DFT results

Crystal & Case & Theory & CBM depth below vacuum [eV] \\
\hline
indium(II) selenide & nanosheet, bilayer, 180° twist, Se on top of Se & optB86b-vdW & 4.76 \\
platinum(IV) selenide & nanosheet, bilayer, parallel stacking, Se above subsurface Se & PBE+D3(BJ) & 4.58 \\